Computed values

PBEsol predicts that trigonal ordered In$_{0.5}$Ga$_{0.5}$P$_{0.5}$As$_{0.5}$ (P3m1, no. 156) (-3% [0001] uniaxial strain, lateral dimensions fixed) (remark: doubtful: the gap is so narrow that the bands may be inverted) has an electron band mass of 0.09 m_e.
Measurements on Lu2Si2O7 (C2/m) find a refractive index of 1.74 (Ce-doped). r²SCAN predicts that monoclinic Lu$_{2}$Si$_{2}$O$_{7}$ (P2$_{1}$/m, no. 11) has a lowest zone-centre optic mode frequency (negative when imaginary) of 84.10 1/cm, a direction-averaged optical dielectric constant of 3.165 and an orientationally averaged refractive index in the long-wavelength limit of 1.779.
PW91 gives hexagonal NbP (P$\bar{6}$m2, no. 187) a cell volume per atom of 16.2 Å³/atom.
r²SCAN gives monoclinic W$_{2}$MoGeSi$_{5}$ (Cm, no. 8) an average DOS within approximately ±0.2 eV of the Fermi level of 0.074 states/eV per atom.